WC predicts that the (001) surface plane of LuO₃V perovskite (thickness t = 10.3 Å) has a net magnetization of 0.4 Bohr magnetons per atom.
PBEsol+SOC predicts that the (001) surface plane of Fe₃Pt₄Ti₂ [C2/m] (thickness t = 7.7 Å) has a surface energy per unit area of 2.6 J/m^2.
r²SCAN predicts that the point defect In_Zn (next to 12 Zn) in PdZn₇ [Fm3̄m] (1 out of 28) has a near-Fermi-level density of states (DOS, window half-width ≈ 0.4 eV) of 0.268 states/eV per atom.
MACE-MPA-0 (machine-learned potential) gives the (100) surface of NiAu4 [I4/m] (9.5 Å film) a surface energy per unit area of 1.1 J/m^2.
GGA-PBEsol gives the (110) surface of HfZr2Cu [P4/mmm] (8.9 Å film) a calculated band-gap energy of 0.0 eV.
HSE03 predicts that the (010) surface plane of CuInSTe [Cc] (thickness t = 12.4 Å) has a calculated band-gap energy of 1.4 eV.
GGA-PBEsol predicts that the point defect Sc_Ba (10-fold site) in barium iridium trioxide [C2/c] (1 out of 6) has a substitution energy E_sub of -0.2 eV.
r²SCAN predicts that N₆RuTi₃Zr₂ [C2/m] has an a of 5.346 Å, a b of 9.243 Å, a c lattice constant of 5.382 Å, a D_calc of 6.756 g/cm³, a ⟨d_NN⟩ of 2.127 Å and a conventional unit-cell parameter β of 109.1 deg.